ωB97M-V//ωB97X-D3(BJ) gives the gas-phase dissociative electron attachment e⁻ + MoCp(OH)2 → MoCp(OH)⁻ + OH (remark: not checked against measurements; a ground state's spin is unsure) a thermodynamic threshold energy at 0 K of 3.45 eV. B2GP-PLYP-D3(BJ)//ωB97X-D3(BJ) gives dissociative ionization of gas-phase ReO3(NH2) by electron impact to give ReO2(NH2)⁺ + O + 2e⁻ (remark: not checked against measurements) a thermodynamic threshold energy at 0 K of 14.87 eV. CCSD(T)//ωB97X-D3(BJ) gives the gas-phase dissociative ionization e⁻ + nBuNH2 → CH3CH2CH2CH2NH + H⁺ + 2 e⁻ (parent molecule: butylamine) a thermodynamic threshold energy at 0 K of 17.81 eV. ωB97M-V//ωB97X-D3(BJ) gives the dissociative (e,2e) ionization of gas-phase Sn(NH2)3 to NH2⁺ and neutral Sn(NH2)2 (remark: not checked against measurements) a thermodynamic threshold energy at 0 K of 12.33 eV. PBE0-D3(BJ)//ωB97X-D3(BJ) predicts that dissociative ionization of gas-phase TaHF3 by electron impact to give TaHF2⁺ + F + 2e⁻ (remark: not checked against measurements) has a thermodynamic threshold energy at 0 K of 14.05 eV. B2GP-PLYP-D3(BJ)//ωB97X-D3(BJ) gives the gas-phase dissociative ionization e⁻ + Mo(cod)(CO) → Mo(CO) + cod⁺ + 2 e⁻ (cod: 1,5-cyclooctadiene) (remark: not checked against measurements; the double hybrid and the other functionals disagree) a thermodynamic threshold energy at 0 K of 11.92 eV. B2GP-PLYP-D3(BJ)//ωB97X-D3(BJ) predicts that the fragmentation of an isolated Rh(CO)(NO) molecule into Rh(CO)⁻ and NO upon electron attachment (remark: not checked against measurements) has a thermodynamic threshold energy at 0 K of 1.20 eV. CCSD(T)//ωB97X-D3(BJ) gives the gas-phase dissociative electron attachment e⁻ + SiMe2(OMe) → SiMe2⁻ + OCH3 (remark: not checked against measurements) a thermodynamic threshold energy at 0 K of 3.33 eV. r²SCAN-D4//ωB97X-D3(BJ) gives the process MnF(g) + e⁻ → Mn⁺(g) + F(g) + 2e⁻ (remark: not checked against measurements) a thermodynamic threshold energy at 0 K of 12.13 eV. ωB97M-V//ωB97X-D3(BJ) predicts that dissociative electron attachment to gas-phase IrCl2Br yielding IrCl2⁻ + Br (remark: not checked against measurements) has a thermodynamic threshold energy at 0 K of -1.23 eV. B2GP-PLYP-D3(BJ)//ωB97X-D3(BJ) gives the gas-phase ion-pair formation e⁻ + SiH(OEt)3 → Si(OEt)3⁺ + H⁻ + e⁻ (remark: not checked against measurements) a thermodynamic threshold energy at 0 K of 9.25 eV. r²SCAN-D4//ωB97X-D3(BJ) gives the gas-phase ion-pair formation e⁻ + NiHI → NiI⁺ + H⁻ + e⁻ (remark: not checked against measurements; an electronic state is unsure; a ground state's spin is unsure) a thermodynamic threshold energy at 0 K of 10.01 eV.